DFT results

GdRhTe in Pnma, #62, (211) face by r²SCAN+rVV10 → surface formation energy 0.91 J m-2
TiMoN2 in P63/mmc, (10-12) surface by DFT (r2SCAN) → surface formation energy 2.31 J m-2
KBa2Al2F11 in I4/mmm, #139, (112) face by DFT (r2SCAN) → surface formation energy 0.43 J m-2
PrAl2Si2 in P-3m1, #164, (10-11) face by DFT-PBEsol → surface formation energy 0.85 J m-2
BaNd2ZnO5 in I4/mcm, #140, (112) face by r²SCAN+rVV10 (remark: may be polar) → surface formation energy 1.72 J m-2
Y3Ge5 in Fdd2, (101) surface by DFT (r2SCAN) → surface formation energy 0.86 J m-2
Ac2BiO2 in I4/mmm, #139, (103) face by DFT (r2SCAN) → surface formation energy 0.68 J m-2
V-phase Nb4Ni4Si7, (211) face, spin-restricted by DFT (r2SCAN) → surface formation energy 2.02 J m-2
Zr2TiC3 in P-3m1, (10-12) surface by DFT (r2SCAN) → surface formation energy 1.67 J m-2
WIrB4 in P-6m2, #187, (10-10) face by DFT (r2SCAN) → surface formation energy 2.50 J m-2
Sr2PO3N in Pnma, #62, (001) face by DFT (r2SCAN) → surface formation energy 0.91 J m-2
L12 ScIr3 in Pm-3m, #221, (110) face by r²SCAN+rVV10 → surface formation energy 2.89 J m-2
Ni3Al15Ge4 in Im-3m, (411) surface, no spin by DFT (r2SCAN) → surface formation energy 1.32 J m-2
Ta11OsSi24 in C2, #5, (021) face by DFT (r2SCAN) → surface formation energy 2.12 J m-2
C54 titanium disilicide in Fddd, #70, (011) face by DFT (r2SCAN) → surface formation energy 2.01 J m-2
CaMg8Hg3Se12 in P1, #1, (111) face by DFT (r2SCAN) → surface formation energy 0.55 J m-2